Simulation summary

4H-SiC, germanium-on-carbon substitution (Ge_C), 4H polytype, hexagonal (h) C site, charge +2, 2 unpaired electrons by r2SCAN (remark: rough, as its electronic state depends on the k-points; the force constants are rough; sensitive to a small gap between the defect's levels) -> k_stretch(Ge–Si) for the nearest Si 16.5 eV/Å², bond-stretching force constant between germanium and its 2nd closest silicon atom 10.8 eV/Å², Ge–Si stretching force constant for the 3rd to 4th nearest Si atoms 9.8 eV/Å²